Computed values

Al4TaTi in Amm2, No. 38, (010) surface plane, 5.9 Å film / optB88-vdW / work function: 4.5 eV
Au3Sc in P63/mmc, No. 194, (0001) surface plane, 12.0 Å film / GGA-PBE / work function: 4.4 eV
NiCoSi4 in I41/amd, No. 141, (110) surface plane, 7.6 Å film / GGA-PBE / work function: 5.0 eV
Cu2YGe2 in I4/mmm, No. 139, (100) surface plane, 8.0 Å film / GGA-PBE / work function: 4.2 eV
epsilon-FeSi-type NiSi, (001) surface plane, 6.7 Å film / GGA-PBE / work function: 4.5 eV; vs lab value: NiSi (Pnma): work function 4.82 eV
Ta6CN5 in Amm2, (010) surface, 9.1 Å film / RPBE / work function: 4.3 eV
NiLiOS in P3m1, No. 156, (11-20) surface plane, 4.5 Å film / GGA-PBEsol / work function: 5.1 eV
NbBiCl in P3m1, sheet, 1 layer / LDA / work function: 4.1 eV
MoNi, (110) film, about 11 Å thick ({100} on the underlying cubic axes), with Pt for the outermost Ni / revPBE / work function: 4.6 eV
Zr3C2 in R-3c, No. 167, (0001) surface plane, 5.4 Å film / GGA-PBEsol / work function: 4.2 eV
VHf3Se8, As_Se center (next to 3 Hf) in a sheet, 12.5% As / r²SCAN / work function: 5.8 eV
NbP in I41md, No. 109, (110) surface plane, 10.6 Å film / GGA-PBEsol / work function: 3.9 eV